DFT results

α-cristobalite SiO2(101) at a coverage of 4.9 NH2 nm⁻², band of the antisymmetric N-H stretch of NH2 bonded to Si (2 modes per cell) at the reacting site after the step N-H* + HfCl4 → N-HfCl3* + HCl, lateral cell size 1.6 nm² by PBEsol (remark: not checked against measurements; one of several forms of this termination; the product may have lower forms; rough, from few k-points) => infrared intensity (per cell, summed over both in-plane directions) 120 km/mol
Si(110) slab with H atoms on the remaining surface sites, band of the wag of AsH2 bonded to Ge (mixed with the bend of GeH bonded to Ge and two Si; rock of AsH2 bonded to Ge; one mode per cell) at the reacting site after the step AsH3(g) → AsH2* + H* (at two bonded surface atoms (bare Ge and bare Ge)), lateral cell size 1.3 nm² by PBEsol (remark: not checked against measurements; the product may have lower forms) => infrared intensity (per cell, field normal to the surface) 0.0 km/mol